Computed values

Within r2SCAN ΔSCF on r2SCAN+rVV10 geometries, a Cl atom (in Cl2H2NSi; bonded to Si; one of 2 alike) of the adsorbed product of the step O-SiCl3* + NH3 → O-SiCl2(NH2)* + HCl (earlier: SiCl4 binds at O-H and loses Cl as HCl) on (101) face of alpha-cristobalite SiO2 carrying 4.9 hydroxyls per square nanometre as single silanols (0.61 nm⁻² coverage) (remark: not checked against measurements; the product may have lower forms) is found to have a Cl 2p3/2 CLS vs. Si-bonded Cl in gas-phase SiCl4 of -0.86 eV, an initial-state term of ΔEB(Cl 2p3/2) relative to Cl attached to Si in SiCl4 gas of -0.27 eV and a core-hole screening part of the Cl 2p3/2 CLS relative to Cl bonded to Si in an isolated SiCl4 molecule of -0.59 eV.
Within r2SCAN ΔSCF on r2SCAN+rVV10 geometries, a Cl atom (bonded to Nb, and to 2 Ru of the surface; one of 2 alike) of intact adsorbed NbCl5 on bare Ru(0001) slab (0.99 nm⁻² coverage) (remark: not checked against measurements) is found to have a chemical shift ΔEb of the Cl 2p3/2 photoelectron line against NbCl5 vapour (Cl on Nb, 2.32 Å from its non-hydrogen neighbour) once the substrate's work function before adsorption is added of -1.55 eV, an initial-state part of the Cl 2p3/2 shift (relative to Cl bonded to Nb in gaseous NbCl5, 2.32 Å from its heavy neighbour, after adding the adsorbate-free surface's work function) of 0.93 eV and a final-state (screening) part of the Cl 2p3/2 shift (relative to Cl bonded to Nb in gaseous NbCl5, 2.32 Å from its heavy neighbour, after adding the adsorbate-free surface's work function) of -2.48 eV.